Calculated properties

BiPoO4 in Cc; r²SCAN; number of electrons in occupied 6s states per Bi atom 1.8; centre of gravity of the occupied Bi 6s states with respect to the top of the valence band -7.74 eV; number of electrons in occupied 6p states per Bi atom 1.3; centre of gravity of the occupied Bi 6p states with respect to the top of the valence band -3.53 eV; number of electrons in occupied 6p states per Po atom 1.5; centre of gravity of the occupied Po 6p states with respect to the top of the valence band -4.53 eV
CaTa2O6 in Fm-3m; r²SCAN; electron density-of-states effective mass 1.5 m₀; conduction-band effective DOS at 300 K 4.6e+19 per cm³; E_CB2 − E_CB1 0.00 eV; mh* 2.2 m₀; effective hole mass for density of states calculations 8.4 m₀; Nv at 300 K 6.1e+20 per cm³
La4Y3Mg in P4/mmm; r²SCAN; ε′(633 nm) -6.0; Im(ε) at 633 nm 20
V2Co3Pt3 in Pmmm; r²SCAN; elastic modulus c44 174 GPa; elastic modulus c55 152 GPa; elastic modulus c66 154 GPa
Co4Pt3 in I4/mmm; r²SCAN (remark: metallic, and in good metals electrons carry most of the heat); electronic thermal conductivity at 300 K from the Wiedemann–Franz law (PBEsol) 150 W/(m·K); K/G 2.65; longitudinal wave speed cL 4.81 km s⁻¹; shear wave velocity 2.41 km s⁻¹; average sound velocity 2.70 km s⁻¹; θ_Debye 343 K; κ_min 0.97 W/(m·K)
Rb3Mg2Br2Cl5 in I4/mmm; r2SCAN+rVV10; absolute value of the nuclear quadrupole coupling constant of bromine 71.2 MHz; highest-frequency Br NQR line 35.6 MHz
BaIn5 in Cmmm; r²SCAN; width of the hyperbolic region 0.00 eV; absorptive part ε2 of the interband dielectric function averaged from 800 to 2500 nm 62
K2BaPu3O12 in P-1; r²SCAN; E_form -2.6 eV/atom
RbSnIO6 in P6_322; r²SCAN; hole eff. mass (ab plane) 7.6 m₀; c-axis hole mass mh,c 7.8 m₀
Ca5In2Ge in I4/mcm; r²SCAN; minimum In–In interatomic distance 2.81 Å; minimum calcium–indium bond distance d_min 3.21 Å; minimum calcium–germanium bond distance d_min 3.37 Å
Ag8TiS6 in Pna2_1; r2SCAN with spin–orbit coupling; VB spin splitting 39 meV; spin-splitting parameter α of the valence band 0.32 eV Å; energy separation of the spin-split conduction bands 0.00 meV
BaPtZn2Ge in I4mm; r²SCAN; CIE 1976 lightness 82; a* coordinate in CIELAB color space -4; b* coordinate in CIELAB colour space 2; C* 5
C22H24CuN14O6 in P-1; r2SCAN+rVV10; magnetic moment at the Cu site 0.66 μB
ZrTaCu2Ge4 in P4mm; r²SCAN; absorption cross section per unit volume of a small sphere in water from 400 to 700 nm 11 μm²/μm³; absorption cross section per unit volume of a small sphere in water from 700 to 1350 nm 3.2 μm²/μm³
C14H30N8O4Pt in P-1; r2SCAN+rVV10 shifted to the HSE06 gap; index of refraction at 37° to the a-axis for a wavelength of 589 nm 1.60; RI at 589 nm (36° from the c axis) 1.81; n (λ = 589 nm, E at 45° to b) 2.11
NaLi4I5 in I4/mmm; r2SCAN+rVV10; ab-plane effective electron mass 0.41 m₀; me* along c 0.66 m₀